Calculated properties

A germanium-on-silicon antisite defect in ordered ZnGe₀.₅Si₀.₅P₂ (I4̄) (growth conditions most conducive to defect formation) was studied in r2SCAN with HSE06 band edges, where its formation energy in the 0 charge state with the Fermi level at the valence band maximum equals 0.03 eV.